Computed values

1. wurtzite-derived Mg$_{2}$SbN$_{3}$, oxygen substitutional on nitrogen, 8b lattice site, (x, y, z) = (0.16, 0.17, 0.39), host decomposition phases as chemical reservoirs: r2SCAN with HSE06 band edges (remark: further charges may be stable) formation energy with Fermi level at valence band top (charge +1) -0.55 eV
2. TaIr3 (P63/mmc), 193Ir Mössbauer spectrum: r²SCAN quadrupole splitting (Ir) -1.89 mm/s, field gradient Vzz (Ir) -11.8 ×10²¹ V/m², field gradient's asymmetry (Ir) 0.48